DFT results

| compound | case | method | remark | result |
|---|---|---|---|---|
| acetylacetone (enol) adsorbed on Si(110), with one H on each top Si atom | coverage 0.80 per nm², intact | r²SCAN+rVV10 | at best metastable, as a reacted form is lower in r2SCAN+rVV10 | deformation energy of the surface 0.01 eV; deformation energy of the adsorbate 0.00 eV; interaction energy of the deformed adsorbate and surface -0.40 eV; nonlocal dispersion term of the adsorption energy -0.27 eV |
| ScCp3 adsorbed on α-cristobalite SiO2(101) with 4.9 single silanols per nm² | molecular adsorbate, areal density 0.61 nm⁻² | r²SCAN+rVV10 | partly dissociated, with a bond stretched by over 18% | deformation energy of the surface 0.32 eV; deformation energy of the adsorbate 0.74 eV; interaction energy of the deformed adsorbate and surface -2.27 eV; nonlocal dispersion term of the adsorption energy -0.58 eV |
| methanol vapor adsorbed on unpassivated Mo(110) | molecular adsorbate, areal density 0.89 nm⁻² | r²SCAN+rVV10 | at best metastable, as a reacted form is lower in r2SCAN+rVV10 | deformation energy of the surface 0.07 eV; deformation energy of the adsorbate 0.03 eV; interaction energy of the deformed adsorbate and surface -1.07 eV; nonlocal dispersion term of the adsorption energy -0.23 eV; zero-point energy change on adsorption 0.04 eV; highest harmonic wavenumber of the adsorbate 3670 cm-1 |
| SiH2Cl2 adsorbed on bare GaN(10-10) | coverage 1.01 per nm², intact | r²SCAN+rVV10 | at best metastable, as a reacted form is lower in r2SCAN+rVV10 | deformation energy of the surface 0.02 eV; deformation energy of the adsorbate 0.03 eV; interaction energy of the deformed adsorbate and surface -0.80 eV; nonlocal dispersion term of the adsorption energy -0.33 eV; zero-point energy change on adsorption 0.02 eV; highest harmonic wavenumber of the adsorbate 2320 cm-1 |
| SiF4 on the 0.25 ML hcp-O (2×2) precovered Ru(0001) surface | molecular adsorbate, areal density 0.99 nm⁻² | r²SCAN+rVV10 | - | deformation energy of the surface 0.01 eV; deformation energy of the adsorbate 0.02 eV; interaction energy of the deformed adsorbate and surface -0.49 eV; nonlocal dispersion term of the adsorption energy -0.26 eV; zero-point energy change on adsorption 0.01 eV; highest harmonic wavenumber of the adsorbate 1038 cm-1 |
| adsorbed CF3COOH on bare Ir(111) | molecular adsorbate, areal density 0.98 nm⁻² | r²SCAN+rVV10 | - | deformation energy of the surface 0.17 eV; deformation energy of the adsorbate 2.94 eV; interaction energy of the deformed adsorbate and surface -4.05 eV; nonlocal dispersion term of the adsorption energy -0.51 eV |
| Si(nPr)Cl3 adsorbed on Co(0001), with a full layer of H in fcc hollows | molecular adsorbate, areal density 1.19 nm⁻² | r²SCAN+rVV10 | - | deformation energy of the surface 0.00 eV; deformation energy of the adsorbate 0.02 eV; interaction energy of the deformed adsorbate and surface -0.59 eV; nonlocal dispersion term of the adsorption energy -0.49 eV |
| adsorption structure of CHF3 on bare, non-hydroxylated m-HfO2(-111) | molecular adsorbate, areal density 0.76 nm⁻² | r²SCAN+rVV10 | - | deformation energy of the surface 0.07 eV; deformation energy of the adsorbate 0.06 eV; interaction energy of the deformed adsorbate and surface -0.89 eV; nonlocal dispersion term of the adsorption energy -0.25 eV; zero-point energy change on adsorption 0.02 eV; highest harmonic wavenumber of the adsorbate 3036 cm-1 |
| adsorbed N2O on clean TiN(100) | molecular adsorbate, areal density 0.86 nm⁻² | r²SCAN+rVV10 | at best metastable, as a reacted form is lower in r2SCAN+rVV10 | deformation energy of the surface 1.21 eV; deformation energy of the adsorbate 1.83 eV; interaction energy of the deformed adsorbate and surface -4.30 eV; nonlocal dispersion term of the adsorption energy -0.21 eV; zero-point energy change on adsorption 0.00 eV; highest harmonic wavenumber of the adsorbate 1654 cm-1 |
| adsorbed NH3 on clean RuAl(110) | molecular adsorbate, areal density 1.00 nm⁻² | r²SCAN+rVV10 | - | deformation energy of the surface 0.07 eV; deformation energy of the adsorbate 0.00 eV; interaction energy of the deformed adsorbate and surface -1.25 eV; nonlocal dispersion term of the adsorption energy -0.15 eV; zero-point energy change on adsorption 0.11 eV; highest harmonic wavenumber of the adsorbate 3573 cm-1 |
| AlMe2Cl adsorbed on amorphous InGaZnO4 with 6.9 OH per nm² | molecular adsorbate, areal density 0.86 nm⁻² | r²SCAN+rVV10 | one small patch, and a learned potential made the glass; the surface is metastable, as it has a lower form; a bond of the surface opens | deformation energy of the surface 1.03 eV; deformation energy of the adsorbate 0.79 eV; interaction energy of the deformed adsorbate and surface -4.13 eV; nonlocal dispersion term of the adsorption energy -0.35 eV |
| HCOOH adsorbed on single-layer MoS2 without a substrate | molecular adsorbate, areal density 0.72 nm⁻² | r²SCAN+rVV10 | - | deformation energy of the surface 0.00 eV; deformation energy of the adsorbate 0.00 eV; interaction energy of the deformed adsorbate and surface -0.24 eV; nonlocal dispersion term of the adsorption energy -0.14 eV; zero-point energy change on adsorption 0.01 eV; highest harmonic wavenumber of the adsorbate 3582 cm-1 |